amorphous GeO₂ network, reaction Ge-O + H2O → Ge-OH + H-O of one molecule with one Ge-O bond, at one 1.75 Å bond picked for a low transition state, with the attacked Ge bonded to 4 O, and the leaving O to 2 Ge at an angle of 126° to the bond by transition-state theory on r²SCAN+rVV10 (remark: not checked against measurements; a learned potential made the glass; may be several orders of magnitude too high; no tunnelling or back reaction) → log₁₀ k (k in s⁻¹, from the reactant complex, 25 °C) 3.5, common logarithm of the rate per bond in s⁻¹ at sorption equilibrium with 1 bar of gas at 25 °C 3.5
inward transport of atomic oxygen at the Al₃Ti (110) facet terminated by aluminum, 1.4 O atoms/nm², from its most stable site up to 2.15 Å deep to that 2.15 to 5 Å deep by RPBE + harmonic transition-state theory on rescaled rev-vdW-DF2 geometries and vibrations (remark: not checked against measurements) → decimal logarithm of the rate constant k in reciprocal seconds at 200 °C 8.6, decimal logarithm of the rate constant k in reciprocal seconds at 300 °C 9.3, decimal logarithm of the rate constant k in reciprocal seconds at 400 °C 9.8
diffusion of N toward the bulk at the Ni/Si-terminated NiSi(111) surface, axes b < a < c, the most weakly bound atom of an adsorbed layer of 10.4 N atoms/nm² (8 per cell), with the others left on the surface, from its most stable site up to 2.15 Å deep to that 2.15 to 4.3 Å deep by BEEF-vdW + harmonic transition-state theory on rescaled rev-vdW-DF2 geometries and vibrations (remark: not checked against measurements; a whole plane shifted sideways, so it may depend on the slab's size; metastable, as a structure with a displaced host atom lies lower) → decimal logarithm of the rate constant k in reciprocal seconds at 200 °C -6.7, decimal logarithm of the rate constant k in reciprocal seconds at 300 °C -3.3, decimal logarithm of the rate constant k in reciprocal seconds at 400 °C -0.8
amorphous Ta₂O₅ network, reaction Ta-O + HF → Ta-F + H-O of one molecule with one Ta-O bond, at one 1.84 Å bond picked as typical, with the attacked Ta bonded to 6 O, and the leaving O to 2 Ta at an angle of 145° to the bond by transition-state theory on r²SCAN+rVV10 (remark: not checked against measurements; a learned potential made the glass; other bonds change too; the search is unsure in glasses with a metal; the attacked bond doesn't fully break; a higher saddle may lie on the way; no tunnelling or back reaction) → log₁₀ k (k in s⁻¹, from the reactant complex, 400 °C) 1.5, common logarithm of the rate per bond in s⁻¹ at sorption equilibrium with 1 bar of gas at 400 °C -4.9, log₁₀ k (k in s⁻¹, from the reactant complex, 900 °C) 5.9, common logarithm of the rate per bond in s⁻¹ at sorption equilibrium with 1 bar of gas at 900 °C -0.7
inward diffusion of F at the Al/Ni-terminated NiAl(110) surface, 1.4 F atoms/nm², from its most stable site up to 2.15 Å deep to that 2.15 to 4.3 Å deep by rev-vdW-DF2 + harmonic transition-state theory (remark: not checked against measurements) → decimal logarithm of the rate constant k in reciprocal seconds at 200 °C 8.4, decimal logarithm of the rate constant k in reciprocal seconds at 300 °C 9.1, decimal logarithm of the rate constant k in reciprocal seconds at 400 °C 9.6
inward transport of atomic hydrogen at the IrSi (011) facet terminated by silicon, axes b < a < c, 1.3 H atoms/nm², from its most stable site up to 2.15 Å deep to that 2.15 to 4.3 Å deep, no tunneling by rev-vdW-DF2 + harmonic transition-state theory (remark: not checked against measurements; a whole plane shifted sideways, so it may depend on the slab's size) → decimal logarithm of the rate constant k in reciprocal seconds at 200 °C 8.9, decimal logarithm of the rate constant k in reciprocal seconds at 300 °C 9.6, decimal logarithm of the rate constant k in reciprocal seconds at 400 °C 10.1
S penetration into Rh(111), 1.8 S atoms/nm², from its most stable site on the surface to that up to 2.15 Å deep by BEEF-vdW + harmonic transition-state theory on rescaled rev-vdW-DF2 geometries and vibrations (remark: not checked against measurements; the saddle leads to a state with a displaced host atom) → decimal logarithm of the rate constant k in reciprocal seconds at 200 °C -13.1, decimal logarithm of the rate constant k in reciprocal seconds at 300 °C -8.6, decimal logarithm of the rate constant k in reciprocal seconds at 400 °C -5.5
gas-phase reaction Al(Me-amd)(CH3)2 → Al(CH3NC(CH2)NCH3)(CH3) + CH4, Me-amd: N,N'-dimethylacetamidinate by transition-state theory on CCSD(T)//PBE0-D3(BJ) with Lindemann falloff (remark: the same calculation in ωB97M-V missed its lab check on main-group rates) → log10 k (s⁻¹) at 300 °C in 100 Pa N₂ -12.0
outward H diffusion at Si-terminated C54 TiSi₂(111), axes a < b < c, the most weakly bound atom of an adsorbed layer of 10.3 H atoms/nm² (7 per cell), with the others left on the surface, from its most stable site 2.15 to 4.3 Å deep to that up to 2.15 Å deep, no tunneling by r²SCAN+rVV10 + harmonic transition-state theory on rescaled rev-vdW-DF2 geometries and vibrations (remark: not checked against measurements; the clean surface is partly reconstructed; the shallow and deep sites lie at nearly one depth; the layer reconstructs the surface, and other reconstructions may be lower) → decimal logarithm of the rate constant k in reciprocal seconds at 200 °C 11.9, decimal logarithm of the rate constant k in reciprocal seconds at 300 °C 12.2, decimal logarithm of the rate constant k in reciprocal seconds at 400 °C 12.3
outward diffusion of N at the Ru(0001) surface, the most weakly bound atom of an adsorbed layer of 10.5 N atoms/nm² (6 per cell), with the others left on the surface, from its most stable site up to 2.15 Å deep to that on the surface by BEEF-vdW + harmonic transition-state theory on rescaled rev-vdW-DF2 geometries and vibrations (remark: not checked against measurements) → decimal logarithm of the rate constant k in reciprocal seconds at 200 °C 0.1, decimal logarithm of the rate constant k in reciprocal seconds at 300 °C 2.4, decimal logarithm of the rate constant k in reciprocal seconds at 400 °C 4.0
amorphous ZrO₂ network, reaction Zr-O + H2O → Zr-OH + H-O of one molecule with one Zr-O bond, at one 2.05 Å bond picked as typical, with the attacked Zr bonded to 6 O, and the leaving O to 3 Zr at angles of 99° and 125° to the bond by transition-state theory on r²SCAN+rVV10 (remark: not checked against measurements; a learned potential made the glass; other bonds change too; may be several orders of magnitude too high; the search is unsure in glasses with a metal; includes the molecule's move from another atom, where it may react more easily; the attacked bond doesn't fully break; no tunnelling or back reaction) → log₁₀ k (k in s⁻¹, from the reactant complex, 25 °C) -1.2
amorphous MgSiO₃ network, reaction Si-O + H2O → Si-OH + H-O of one molecule with one Si-O bond, at one 1.55 Å bond picked for a low transition state, with the attacked Si bonded to 4 O, and the leaving O to 1 Si and 1 Mg at an angle of 151° to the bond by transition-state theory on r²SCAN+rVV10 (remark: not checked against measurements; a learned potential made the glass; other bonds change too; may be several orders of magnitude too high; the search is unsure in glasses with a metal; includes the molecule's move from another atom, where it may react more easily; rough, as the saddle's unstable mode wasn't resolved; the attacked bond doesn't fully break; no tunnelling or back reaction) → log₁₀ k (k in s⁻¹, from the reactant complex, 25 °C) 5.2
glassy SiO_x at x = 1.5 (Si₄₄O₆₆ structural model), reaction Si-Si + HF → Si-F + H-Si of one molecule with one Si-Si bond, at one 2.37 Å bond picked for a low product, with the attacked Si bonded to 3 O and 1 Si, and the leaving Si to 2 O and 2 Si at angles of 99°, 109° and 117° to the bond by transition-state theory on r²SCAN+rVV10 (remark: not checked against measurements; the glass is a bond-switching model; other bonds change too; may be several orders of magnitude too high; no tunnelling or back reaction) → log₁₀ k (k in s⁻¹, from the reactant complex, 25 °C) -14.7, common logarithm of the rate per bond in s⁻¹ at sorption equilibrium with 1 bar of gas at 25 °C -17.0
gas-phase reaction AlH(CH3)F → Al(CH2)F + H2 by transition-state theory on r²SCAN-D4//PBE0-D3(BJ) with Lindemann falloff (remark: the same calculation in ωB97M-V missed its lab check on main-group rates; the saddle lies below the separated products; the program warned about an electronic state) → log10 k (s⁻¹) at 300 °C in 100 Pa N₂ -14.3
outward diffusion of H at the ferromagnetic Co(0001) surface, 2.1 H atoms/nm², from its most stable site up to 2.15 Å deep to that on the surface, no tunneling by RPBE + harmonic transition-state theory on rescaled rev-vdW-DF2 geometries and vibrations → decimal logarithm of the rate constant k in reciprocal seconds at 200 °C 11.2, decimal logarithm of the rate constant k in reciprocal seconds at 300 °C 11.5, decimal logarithm of the rate constant k in reciprocal seconds at 400 °C 11.8
porous low-k organosilicate glass (SiCOH) with two methyl groups per three Si atoms (simulated as Si₂₇C₁₈O₄₅H₅₄), reaction Si-CH3 + HCl → Si-Cl + CH4 of one molecule with one Si-CH3 bond, at one 1.84 Å bond picked for a low product, with the attacked Si bonded to 3 O and 1 C, and the leaving C to 3 H and 1 Si at angles of 110°, 111° and 111° to the bond by transition-state theory on r²SCAN+rVV10 (remark: not checked against measurements; the glass is a bond-switching model; may be several orders of magnitude too high; no tunnelling or back reaction) → log₁₀ k (k in s⁻¹, from the reactant complex, 25 °C) -22.1, common logarithm of the rate per bond in s⁻¹ at sorption equilibrium with 1 bar of gas at 25 °C -22.6